crystal, symmetry, functional, formation energy from the elements [eV/atom]
Ag4In, R-3m, MACE-MPA-0 (machine-learned potential), 0.0
LiS2TlZn, "I-4m2, No. 119", SCAN+rVV10, -0.9